First-principles data

The N_i-V_Cu associate in Cu (Fm-3m) was studied in r2SCAN + defect scattering theory, where its dilute-limit defect resistivity per at.% equals 9.84 μΩ cm per at.%.

the reaction Ti(CH3)Cl3* → TiCl3* + CH3* on Al-terminated γ-TiAl(110) precovered with 8.8 H per nm² (surface cell area 1.37 nm²) was studied in rev-vdW-DF2 (remark: this method missed its lab check on clean surfaces' barriers), where its Ea from the adsorbed reactant equals 0.84 eV, its apparent activation energy relative to the gas-phase reactant equals -1.58 eV and its TS energy shift, covered minus clean surface, gas-referenced equals 0.08 eV.

A Mo atom (bonded to 2 O and 2 Cl, and to O and F of the surface) of intact adsorbed MoO2Cl2 on fluorinated wurtzite ZnO(10-10), with 11.9 F per nm² (coverage 0.75 per nm²) was studied in HSE06 ΔSCF on r2SCAN+rVV10 geometries (remark: not checked against measurements; the surface is metastable, as it has a lower form; partly dissociated, with a bond stretched by over 18%; at best metastable, as a reacted form is lower; a bond of the surface opens; less sure, as electrons probably drifted into a level that the hole pulls down; functionals disagree widely; less sure for a transition metal in a compound), where its Mo 3d5/2 core-electron binding energy shift (ΔCEBE) from Mo attached to 2 O and 2 Cl in an isolated MoO2Cl2 molecule equals -0.06 eV.

the reaction CH3C(O)2CHC(CH3)O* + O* → CH3C(O)2CHC(CH2)O* + OH* on Ir(100) was studied in rev-vdW-DF2, where its length of the breaking C-H bond in the transition state equals 1.38 Å, its d(H–O) at the transition state for the incipient bond equals 1.23 Å, its imaginary frequency of the transition state (magnitude, rigid slab) equals 1149 cm-1, its net Bader charge of the adsorbate at the transition state equals -1.76 e and its ZPVE correction to the forward barrier height equals -0.13 eV.

Within HISS, a vacancy of Zn in InGaZnO4 (P2/m) (with its cations ordered, net spin 0 μB at charge 0 and 1 μB at charge -1, in a metastable form at charge 0) (remark: one charge is never the lowest (negative U); may be a broken-symmetry spin state; the carrier's state changes on the way, so the curve is extrapolated; the carrier changes its orbital on the way; from an extrapolated curve; such barriers missed their lab check, and real ones can be far lower) is found to have a classical electron-capture energy barrier from the crossing of the configuration-coordinate curves, initial charge 0 of 0.38 eV.

An O atom (bonded to 2 In and 2 Zn; 2.93 Å from the defect) at an O vacancy (charge 0; the missing O was bonded to 3 In; nearest metals In at 1.9 Å, In at 1.9 Å, In at 2.3 Å, Zn at 3.5 Å and Zn at 3.5 Å) in a-InGaZnO (In:Ga:Zn = 3:1:2) was studied in r²SCAN (remark: such values missed their lab check; a learned potential made the glass), where its electric quadrupole coupling constant C_Q of the O-17 nucleus equals 2.67 MHz and its ηQ equals 0.49.

monoclinic (P21/c) Hf0.5Zr0.5O2 with Al on 6.25% of the cation sites and P on 6.25% of the cation sites (stress-free, one quasi-random Hf14Zr14Al2P2O64 cell) was studied in LDA (remark: not checked against measurements; a more distorted form of the stress-free monoclinic phase is lower), where its relative energy with respect to the ferroelectric Pca2_1 phase equals -50.3 meV per formula unit.

the gas-phase dissociation MnCp(CO)(SMe2)⁺ → Mn(CO)(SMe2)⁺ + Cp was studied in ωB97M-V//ωB97X-D3(BJ) (remark: not checked against measurements; a ground state's spin is unsure), where its dissociation energy (T = 0 K) equals 3.37 eV.

Within PBEsol, Pca2₁ HfO2 with 6.25% Ti on the cation sites (film orientation (111), biaxial strain -2%, one Hf30Ti2O64 SQS, switching path: uniform, via Pbcm, oxygen through the cation planes) (remark: the same calculation in r2SCAN+rVV10 missed its lab check; real films switch at far lower fields) is found to have an Ec,int from the path's maximum slope, forward direction of 17.8 MV/cm and an intrinsic coercive field from the maximum slope of the switching path, backward of 17.0 MV/cm.

The W_Hf-Y_Hf associate in Hf1 O4 Zr1 (Pc) (atomically ordered alloy, global-minimum geometry for each charge state q) was studied in DD-r2SCAN (remark: the supercell may bias an open shell's anisotropy; not checked against measurements), where its P_min (q = 0), lowest principal value of the elastic dipole tensor Pij (P > 0 for expansion) equals 1.3 eV, its P2 (q = 0), elastic dipole tensor eigenvalue with P1 ≤ P2 ≤ P3 (positive for expansion) equals 4.2 eV and its elastic dipole tensor, max. principal value (q = 0, > 0 for expansion) equals 5.9 eV.

Within r2SCAN on r2SCAN+rVV10 geometries, a surface Ti atom (bonded to 5 O, and to O of the adsorbate; 1.5 Å below the adsorbate-free surface's top heavy atom) beside intact adsorbed EtCOOH on hydroxylated anatase TiO2(001), with 4.7 terminal OH per nm² (coverage 0.78 per nm²) (remark: the real surface's full reconstruction is left out) is found to have a ground-state q_Bader(Ti) of 2.37 e and a Bader charge on core-ionised Ti, counting the hole's positive charge of 2.16 e.

Within B2GP-PLYP-D3(BJ)//ωB97X-D3(BJ), the gas-phase dissociative electron attachment e⁻ + Pt(OH)(acac) → Pt(acac) + OH⁻ (acac: acetylacetonato) (remark: not checked against measurements) is found to have a 0 K thermochemical threshold energy of 1.87 eV.

layered hexagonal phase of AlN containing magnesium at 8.33% and titanium at 8.33% of the cation sites, constrained to stay flat (epitaxially strained to the (0001) plane of the wurtzite phase at +3% biaxial strain, single Al40Mg4Ti4N48 SQS) was studied in PBEsol (remark: not checked against measurements), where its relative energy with respect to the wurtzite film equals 94.8 meV per formula unit.

Within rev-vdW-DF2, the band of the bend of OH bonded to Hf and Si (mixed with the Si-O stretch of O bonded to Hf and Si; the higher in wavenumber of 2 such; one mode per cell) at the reacting site after the step (O)2HfCl2* + H2O → (O)2HfCl(OH)* + HCl (earlier: HfCl4 binds at O-H and loses Cl as HCl, then the grafted group loses Cl as HCl to another O-H) on a-SiO2 with 4.1 surface OH sites per nm² (cell area 1.5 nm²) (remark: not checked against measurements; one small patch, and a learned potential made the glass; the product may have lower forms) is found to have an infrared intensity per cell for polarization perpendicular to the surface of 2.9 km/mol.

Within HSE06 on r2SCAN+rVV10 geometries, layered hexagonal (held flat) AlN with B on 12.5% of the cation sites and Gd on 12.5% of the cation sites (stress-free, one quasi-random Al36B6Gd6N48 cell) (remark: this method missed its lab check; 4f levels left out) is found to have a theoretical bandgap (counting any defect levels) of 3.24 eV.

Within r²SCAN, the C_O-Si_Zr associate in monoclinic ZrO2 (P21/c) (charge -2, at a 4-fold site of O, C1 symmetry, atom: the defect's C, with 1 Si, 3 Zr and 3 O as neighbours) (remark: the structure may be metastable in r2SCAN) is found to have a highest single-atom vibrational wavenumber with all other atoms frozen of 776 cm-1, a ν̃_E (intermediate-stiffness axis, all other atoms fixed) of 608 cm-1 and a single-atom vibrational frequency in the softest direction with all other atoms frozen of 556 cm-1.

an isolated slab with 6 metal-atom layers built from bulk ferroelectric Pca21 ZrO2 in the (001) orientation (polar direction c, 1×2 lateral cell, positive face capped with 2 OH⁻ and negative face with 2 H⁺, 1 Be atoms on the Zr sublattice and 1 vacant O site per 53 Å² cell, dopants confined to the outermost cation layer of the negative-polarity face) was studied in r2SCAN+rVV10 (remark: not checked against measurements), where its solution energy per Be from wurtzite-type (B4) BeO, precipitating monoclinic ZrO2 equals 0.262 eV per Be.

S_O in beta-Ga2O3 (3-coordinate O site, mean O–Ga bond length 1.91 Å, spin-only moments 1 μB (charge +3) and 0 μB (charge +2)) was studied in DD-r2SCAN (remark: one charge is never the lowest (negative U)), where its mass-weighted displacement ΔQ between charge states +3 and +2 equals 3.04 amu^½ Å and its maximum ionic displacement between the +3 and +2 charge states equals 0.18 Å.

gaseous GeH3(SH) (name: (sulfanyl)germane) was studied in binary-encounter-Bethe (BEB) theory on G0W0 levels//ωB97X-D3(BJ) (remark: not checked against measurements), where its total ionization cross section at an incident electron energy of 10 eV equals 0.0267 Å², its total ionization cross section at an incident electron energy of 12 eV equals 0.451 Å², its total ionization cross section at an incident electron energy of 15 eV equals 1.85 Å², its total ionization cross section at an incident electron energy of 20 eV equals 4.25 Å², its total ionization cross section at an incident electron energy of 30 eV equals 7.27 Å² and its total ionization cross section at an incident electron energy of 50 eV equals 9.07 Å².

a near-interfacial silicon vacancy in a SiO2/Si0.75Ge0.25 heterostructure ((110) orientation, Si0.75Ge0.25 strained in plane to match silicon) (d = 8.7 Å from interface 1 into Si0.75Ge0.25, Ge_3Si_1 coordination, Fermi level at the Si0.75Ge0.25 valence-band maximum, Si reference) was studied in HISS (remark: one site in one model; not checked against measurements), where its formation energy for a defect charge of +2 equals 4.01 eV, its formation energy for a defect charge of 0 equals 3.90 eV, its formation energy for a defect charge of -1 equals 4.69 eV, its formation energy for a defect charge of -2 equals 5.88 eV and its formation energy for a defect charge of -3 equals 7.32 eV.

Cl–H bond scission of HCl* to Cl* + H* over the Si/Ti termination of Ti5Si3(0001) was studied in RPBE//rev-vdW-DF2 (remark: not checked against measurements; the program warned about an electronic state), where its ΔEr (each adsorbed species calculated separately) equals -3.33 eV.

Within PBEsol on HSE06 geometries, interstitial H (charge +1; 0.9 Å into the amorphous ZrO2 from the interface; nearest its centre are H at 0.0 Å, O at 1.0 Å and O at 2.5 Å) in a stack of amorphous ZrO2 on amorphous SiO2 (remark: atoms' shifts narrowly missed their lab check; one small model of the interface; includes a wider rearrangement of the stack) is found to have an initial-state Zr 3d binding energy shift due to the defect, for a single atom 3.7 Å from the defect centre of 0.16 eV.

Within HSE06 on r2SCAN geometries, an O atom (bonded to 1 In and 2 Zn; 3.66 Å from the defect) at interstitial H (charge +1; as a hydroxyl; nearest metals Zn at 2.6 Å, Ga at 2.8 Å, In at 2.8 Å, In at 2.8 Å and Ga at 2.9 Å) in a-InGaZnO (In:Ga:Zn = 2:1:3) (remark: such values missed their lab check; a learned potential made the glass; includes a lasting rearrangement of the glass) is found to have an electric quadrupole coupling constant C_Q of the O-17 nucleus of 5.40 MHz.

Within PBEsol, Cl_O in rutile SnO2 (charge state +1) (remark: its small supercell probably lowers the symmetry) is found to have a shortest Cl–Sn distance among the neighbors of Cl and of its initial site of 2.37 Å, a Cl–Sn stretching force constant for the nearest Sn among the neighbors of Cl and of its initial site of 8.6 eV/Å², a Cl–Sn distance for the 2nd to 3rd nearest Sn atoms among the neighbors of Cl and of its initial site of 2.42 Å, a longitudinal force constant between Cl and each of the 2nd to 3rd nearest Sn atoms neighboring it or its starting site of 7.2 eV/Å², a shortest Cl–O distance among the neighbors of Cl and of its initial site of 2.76 Å and a Cl–O stretching force constant for the nearest O among the neighbors of Cl and of its initial site of 3.7 eV/Å².

Within transition-state theory on ωB97M-V//r2SCAN+rVV10, the reaction O-H* + Cu(dmap)2 → O-Cu(dmap)* + Hdmap (first ligand exchange; dmap = 1-dimethylamino-2-propoxo) on hydroxylated monoclinic HfO2(-111), with 2.3 terminal OH and 2.3 bridging OH per nm² (1.31 nm² cell) (remark: r2SCAN+rVV10 missed its lab check on barriers; the products lie above the transition state) is found to have a log k (base 10, s⁻¹) referenced to the adsorbed state, T = 100 °C of 10.5, a log k (base 10, s⁻¹) referenced to the adsorbed state, T = 200 °C of 11.0, a log k (base 10, s⁻¹) referenced to the adsorbed state, T = 300 °C of 11.3 and a log k (base 10, s⁻¹) referenced to the adsorbed state, T = 400 °C of 11.5.

The N_P-Si_Ga associate in Ga1 P1 (charge state 0, total spin 1/2, point group approx. Cs) was studied in r2SCAN on HSE06 geometries (remark: probably depends on the cell's size), where its integrated spin density summed over all Ga sites equals 0.44 electrons, its integrated spin density summed over all N sites equals 0.08 electrons, its integrated spin density summed over all P sites equals 0.37 electrons and its integrated spin density summed over all Si sites equals 0.11 electrons.

Within rev-vdW-DF2//r2SCAN+rVV10, the etch reaction PdCl2(s) + C2H6(g) → PdCl(C2H5)(g) + HCl(g) of bulk solid PdCl2 (Pnnm) (remark: only r2SCAN+rVV10 has a lab check's verdict) is found to have an energy change of the overall reaction per etched atom of 2.58 eV.

An ordered monolayer of the phosphonic acid C11H26NO3P (R-PO(OH)2 → RPO3H* + ½ H2, R = 11-aminoundecyl) on bare Pt(111) substrate (5 molecules per square nanometre, with 1 in the computational cell) was studied in rev-vdW-DF2 (remark: includes a rearrangement of the surface), where its count of tail torsion angles in the gauche state equals 0 per cell, its mean count of surface attachment bonds equals 2 per molecule and its bond length ⟨r(O_mol–Pt_surf)⟩ equals 2.17 Å.

Co_Hf in Hf1 O4 Si1 (I41/amd) (charge +1, spin 3, about C1 symmetry, nucleus: Co with 5 O at 1.93 to 2.13 Å, part of the defect and with the most spin) was studied in PBEsol on HSE06 geometries (remark: not checked against measurements; a lower, rearranged state exists; the ground state is unsure), where its quadrupolar coupling constant CQ of ⁵⁹Co equals 57.0 MHz.

Bi_Mg in rutile MgF2 was studied in r2SCAN with HSE06 band edges (remark: spin-orbit coupling matters here, and is left out; the host's gap may be too narrow), where its donor level (0/+1) above Ev equals 6.83 eV, its donor level (0/+1) below Ec equals 2.64 eV, its acceptor level (−1/0) above Ev equals 8.21 eV, its acceptor level (−1/0) below Ec equals 1.26 eV, its double acceptor level (−2/−1) above Ev equals 8.70 eV and its double acceptor level (−2/−1) below Ec equals 0.77 eV.

Within r2SCAN on HSE06 geometries, the O_C-Sc_Si associate in 4H-SiC (4H polytype, charge 0, spin 1/2, on the hexagonal site of C and the quasi-cubic site of Si, about C1 symmetry, nucleus: Sc with 1 O at 2.05 Å and 3 C at 2.11 to 2.15 Å, part of the defect, 3.05 Å from the atom with the most spin) (remark: not checked against measurements) is found to have a ⁴⁵Sc quadrupolar coupling constant CQ of 14.5 MHz.

an additional H atom in a-Ti47N33O20 (single cell, lowest-energy site, Ti neighbors at 1.80, 1.82 and 1.93 Å, no ZPE) was studied in PBEsol on rescaled r2SCAN geometries (remark: not checked against measurements; a learned potential made the glass), where its solution energy Es per dissolved atom at the energetically preferred site, from H2 gas equals -0.52 eV.